Crystal	Symmetry	Case	Theory	Remark	Result
LaTlS₂	R3m	-	PET-OMAD-S (machine-learned potential)	-	lowest optical phonon frequency at Γ (imaginary shown as negative) 44.69 cm⁻¹
L12 CrPd₃	-	-	MACE-MPA-0 (machine-learned potential)	not the ground state	lowest optical phonon frequency at Γ (imaginary shown as negative) 124.2 cm⁻¹
Ru₇Pd	Im3̄m	-	HSEsol	-	lowest optical phonon frequency at Γ (imaginary shown as negative) -322.3 cm⁻¹
Tl₂Ga₂Se₃Te	R3m	-	LDA	-	lowest optical phonon frequency at Γ (imaginary shown as negative) 18.32 cm⁻¹
ScInS₂	R3̄m	-	PBEsol	-	lowest optical phonon frequency at Γ (imaginary shown as negative) 51.36 cm⁻¹
IrAgCuAl	F4̄3m	-	HISS	-	lowest optical phonon frequency at Γ (imaginary shown as negative) 136.1 cm⁻¹
MnNi₃Ga₂	P3̄m1	under biaxial strain of -0.75% in the (0001) plane	r2SCAN	-	lowest optical phonon frequency at Γ (imaginary shown as negative) 87.41 cm⁻¹
CoPdAg₂In	P3m1	biaxially strained by +2.4% in the (0001) plane, cell otherwise fixed	r2SCAN	-	lowest optical phonon frequency at Γ (imaginary shown as negative) 79.23 cm⁻¹
Cs₂Pd₃Se₄	Fmmm	-	PBEsol	-	lowest optical phonon frequency at Γ (imaginary shown as negative) 46.77 cm⁻¹
Y₂AgAuTe	P6̄m2	at 1.5 GPa	HISS	-	lowest optical phonon frequency at Γ (imaginary shown as negative) 53.63 cm⁻¹
ZnCd₄SSe₄	Imm2	-	r2SCAN	-	lowest optical phonon frequency at Γ (imaginary shown as negative) 34.39 cm⁻¹
Ba₂ZnO₃	Pnma	cell parameters taken from Sr₂ZnO₃	rigid-ion Morse (force field)	-	lowest optical phonon frequency at Γ (imaginary shown as negative) 39.22 cm⁻¹
Sc₂Ag₂C	R3̄m	-	PET-OMat-S (machine-learned potential)	-	lowest optical phonon frequency at Γ (imaginary shown as negative) 66.15 cm⁻¹
AcZn₂PN₄	I4̄2m	biaxially strained by +2.25% in the (100) plane, cell otherwise fixed	r2SCAN	-	lowest optical phonon frequency at Γ (imaginary shown as negative) 133.3 cm⁻¹; average high-frequency dielectric constant 6.198; static refractive index n(0) averaged over directions 2.490
NaAu₃TiS₄	P4̄3m	-	PBEsol	-	lowest optical phonon frequency at Γ (imaginary shown as negative) 16.26 cm⁻¹; refractive index difference ne − no 0.000
SrIr₂O₆	P3̄1m	-	PBEsol	-	lowest optical phonon frequency at Γ (imaginary shown as negative) 114.0 cm⁻¹
BaAu₂SiSe₂Te₂	C2	-	HSE12s	-	lowest optical phonon frequency at Γ (imaginary shown as negative) 20.64 cm⁻¹
W₂Ru₅Ag	Amm2	-	PET-OMAD-S (machine-learned potential)	-	lowest optical phonon frequency at Γ (imaginary shown as negative) 84.86 cm⁻¹
LaNi₃Cu₂	P6/mmm	under biaxial strain of -1.2% in the (0001) plane	r2SCAN	-	lowest optical phonon frequency at Γ (imaginary shown as negative) 49.28 cm⁻¹
Hg₃Zn₃Se₄Te₂	Cm	at 1 GPa	PBEsol	-	lowest optical phonon frequency at Γ (imaginary shown as negative) 17.55 cm⁻¹
Hg₂STe	P3m1	-	r2SCAN	-	lowest optical phonon frequency at Γ (imaginary shown as negative) 13.74 cm⁻¹
La2Ru3Fe	R-3m	-	SevenNet-l3i5 (machine-learned potential)	-	lowest optical phonon frequency at Γ (imaginary shown as negative) -95.43 cm⁻¹
CaSc₂Pd₃	P4/mmm	cell parameters taken from CaSc₂Ni₃	PBEsol	-	lowest optical phonon frequency at Γ (imaginary shown as negative) 83.24 cm⁻¹
Ti2Pt2Pd2InAl	P-4m2	-	PBEsol	-	lowest optical phonon frequency at Γ (imaginary shown as negative) 48.98 cm⁻¹
CuInSi2O6	R32	-	PBEsol	-	lowest optical phonon frequency at Γ (imaginary shown as negative) 14.91 cm⁻¹
ScGe2TaO8	I-4m2	-	PET-OMat-S (machine-learned potential)	-	lowest optical phonon frequency at Γ (imaginary shown as negative) 116.8 cm⁻¹; κl,avg (300 K) 7.481 W/m·K; 300 K lattice thermal conductivity (LTC) transverse to the c axis 6.706 W/m·K; c-axis component of the lattice thermal conductivity tensor at 300 K 9.030 W/m·K; mean κ_lat of the monoisotopic crystal at T = 300 K 7.516 W/m·K
Ba₂ZnSeO₆	Fm3̄m	biaxially strained by +2.4% in the (001) plane, cell otherwise fixed	PBEsol	-	lowest optical phonon frequency at Γ (imaginary shown as negative) 70.48 cm⁻¹
RhCu2Al2	P3m1	-	PET-MAD-S 1.6 (machine-learned potential)	-	lowest optical phonon frequency at Γ (imaginary shown as negative) 129.7 cm⁻¹
NaSbSe₂	R3̄m	-	r2SCAN	-	lowest optical phonon frequency at Γ (imaginary shown as negative) 48.16 cm⁻¹
Y₂ZrN₃	I4/mmm	-	HSE06	-	lowest optical phonon frequency at Γ (imaginary shown as negative) 169.9 cm⁻¹
HfTaNb2N4	P4mm	-	PET-OMat-S (machine-learned potential)	-	lowest optical phonon frequency at Γ (imaginary shown as negative) 65.35 cm⁻¹
Cu3Au-type Ni₃In	-	-1.2% axial strain in the [001] direction	r2SCAN	-	lowest optical phonon frequency at Γ (imaginary shown as negative) 136.8 cm⁻¹